DFT results

- rhombohedral Ba2Pt6ZnP (R-3m): r2SCAN Im ε_inter at ħω = 3 eV 13, Im ε_inter at ħω = 5 eV 5.6
- orthorhombic Sr2Ir2Cu (Immm): r2SCAN Im ε_inter at ħω = 0.5 eV 32, Im ε_inter at ħω = 0.75 eV 24, Im ε_inter at ħω = 1 eV 17, Im ε_inter at ħω = 1.25 eV 21, Im ε_inter at ħω = 1.5 eV 21, Im ε_inter at ħω = 2 eV 11
- UNiGa (P-62m): r2SCAN Im ε_inter at ħω = 0.5 eV 54, Im ε_inter at ħω = 0.75 eV 43, Im ε_inter at ħω = 1 eV 42, Im ε_inter at ħω = 1.25 eV 38, Im ε_inter at ħω = 1.5 eV 35, Im ε_inter at ħω = 2 eV 28
- La2Pt4AlGe3 (P-4m2): r2SCAN Im ε_inter at ħω = 0.5 eV 69, Im ε_inter at ħω = 0.75 eV 50, Im ε_inter at ħω = 1 eV 28, Im ε_inter at ħω = 1.25 eV 19, Im ε_inter at ħω = 1.5 eV 15, Im ε_inter at ħω = 2 eV 11